Calculated properties

PBEsol predicts that a (010) slab of Sn2STe in Pmc2_1, orthorhombic (9.2 Å thick film) (remark: doubtful: the cells may differ in a second way, such as a distortion that only some of them made, so their differences needn't come from the stated change) has a γ_surf of 0.3 J/m^2.

rVV10 predicts that SiSn in I-4m2 has a D(E) averaged from about 0.4 eV below to about 0.4 eV above E_F of 0.104 states/eV per atom.

HSE06 gives the (010) surface of CuGa2AsSe2 in Cmc21 (3.4 Å film) a calculated band gap of 2.5 eV.

r2SCAN gives the (110) surface of Fe5Pt4Pd in P4/mmm (7.6 Å film) a total magnetic moment per atom of 1.8 μ_B/atom.

LDA predicts that Hf3ZrO in Pm-3m, cubic has a D(E) averaged from about 0.4 eV below to about 0.4 eV above E_F of 0.788 states/eV per atom.

r2SCAN gives LaPd3RhHg in R3m, rhombohedral an E_f of -0.6 eV atom⁻¹.

HSE06 predicts that Mg7In in C2/m, monoclinic has a D(E) averaged from about 0.4 eV below to about 0.4 eV above E_F of 0.364 states/eV per atom.

TASK predicts that Bi incorporated on the Sb sublattice (BiSb) in Zr2Pt2GaSb in Fdd2, orthorhombic (1 of 4 replaced) has a calculated widest gap in the density of states around E_F of 1.380 eV and a calculated HOMO-LUMO gap of 1.380 eV.

r²SCAN+rVV10 predicts that a neutral O interstitial (O_i) in MgCdSTe in I2_12_12_1, orthorhombic (32-atom host supercell, chemical potentials taken from the elemental phases) has an E_form of -1.1 eV.

GAM gives Nb5IrRh4 in P4/mmm (remark: doubtful: it includes the strain energy of another functional's geometry) an E_f of -0.4 eV atom⁻¹.

vdW-DF2 predicts that Au3SnSb2 in I4/mmm, tetragonal (remark: doubtful: it includes the strain energy of another functional's geometry) has an E_f of 0.0 eV atom⁻¹.

PBEsol gives a (100) slab of CsAuSe3 in C2/c, monoclinic (9.1 Å thick film) a calculated direct band gap of 0.971 eV.

r²SCAN+D3(BJ) gives SnGeSe4 in C2/c, monoclinic (remark: doubtful) a conduction-band effective mass of 0.33 m_0.

HSE06 predicts that a neutral Pt vacancy (VPt) (site 2 of 3) in Pt5Al in P4/mmm, tetragonal (Al-rich limit, 54-atom supercell) (remark: doubtful: it includes the strain energy of another functional's geometry) has an E_form of 0.9 eV.

HSE06 predicts that a (10-11) thin film of Ta5Nb2Ni6 (~8 Å thick, indexed on the ordered crystal's axes, outermost Nb replaced by V) has a vacuum work function of 4.4 eV.

LDA gives a neutral Sn vacancy (VSn) (site 1 of 4) in Y3Sn7 in Cmmm, orthorhombic (Y-rich limit, 30-atom supercell) (remark: doubtful: it includes the strain energy of another functional's geometry) an E_form of 0.0 eV.